Simulation summary

* ZnGeSb in #164: r2SCAN meta-GGA formation energy per atom 0.07 eV atom⁻¹
* NiCu6 in #69: DFT (PBEsol) (remark: doubtful: the cells may differ in a second way, such as a distortion that only some of them made, so their differences needn't come from the stated change) formation energy per atom 0.04 eV atom⁻¹